At the PET-OMat-S (machine-learned potential) level, Mg<sub>2</sub>Pd<sub>3</sub>Sn in P-3m1 shows a volume per atom of 17 A^3/atom. According to HSE06, the (010) surface of Pb4SSe3 in C2/m (8.6 Å film) has an E<sub>vac</sub> − E<sub>CBM</sub> of 3.2 eV. At the PET-MAD-S 1.6 (machine-learned potential) level, SrMg<sub>2</sub>Rh<sub>2</sub> in P4/mbm shows a formation energy per atom of -0.3 eV atom⁻¹. According to r²SCAN+SOC, neutral Sc<sub>Sn</sub> in Sc<sub>2</sub>SnAs in R-3m (28 atoms/cell) has a N(E) within ~0.4 eV of E<sub>F</sub> of 0.563 states/eV per atom. According to r2SCAN, the (101) surface of Ti<sub>3</sub>Ru<sub>2</sub>Pt in P4/mmm (11.7 Å thin film) has a surface energy σ of 2.5 J/m2. According to r2SCAN, neutral I<sub>Bi</sub> in ErBi<sub>2</sub>O<sub>4</sub>I in P4/mmm (32 atoms/cell) has a total spin moment per cell of 12 μ_B and a largest on-site spin moment of 2.952 μ_B. At the BEEF-vdW level, the (11-20) surface of Gd<sub>2</sub>CCl in R-3m (7.3 Å thin film) shows a work function Φ of 3.1 eV. According to HSE06, Bi<sub>Si</sub> (site 1 of 2) in ordered Ge<sub>0.6</sub>Si<sub>0.4</sub> in I-4m2 (substitution level 1/20) has a theoretical largest E<sub>g</sub> near the Fermi energy of 0.896 eV and a theoretical E<sub>gap</sub> (HOMO-LUMO) of 0.000 eV. Measurements on Ge0.6Si0.4 (alloy, amorphous) find an optical gap of 1.41 eV (film, hydrogenated alloy). At the SOGGA level, the (11-20) surface of CsYCdBr<sub>6</sub> in P312 (10.7 Å thin film) shows a VBM depth below vacuum of 6.7 eV. At the PBEsol+DMFT level, PdAu in Pmma shows a theoretical electronic band gap of 0.0 eV. According to WC, the (100) surface of SrIn2I4 in C2/m (18.2 Å film) (remark: doubtful: it includes the strain energy of another functional's geometry) has a surface energy σ of 0.0 J/m2. According to mBEEF, a thin film exposing the (001) face of Ba<sub>4</sub>InO (ca. 9 Å thick, in the ordered crystal's own setting, outermost Ba sites occupied by Pb) has a work function Φ of 2.4 eV. According to r2SCAN, NpGe<sub>3</sub> in P4/mmm has a N(E) within ~0.4 eV of E<sub>F</sub> of 0.638 states/eV per atom and a largest on-site spin moment of 3.360 μ_B. According to r2SCAN, Cr3Se8 in R-3 has a N(E) within ~0.4 eV of E<sub>F</sub> of 0.106 states/eV per atom, a spin polarization P close to the Fermi level of -36.88 % and a largest on-site spin moment of 2.984 μ_B. According to LDA, the (11-20) surface of AgCu<sub>3</sub>Ni<sub>2</sub>Sn<sub>2</sub> in R-3m (10.7 Å thin film) has a work function Φ of 4.9 eV. According to PET-OMat-S+D3(BJ) (machine-learned potential), Bi<sub>2</sub>STeI<sub>2</sub> in Pm has a volume per atom of 35 A^3/atom.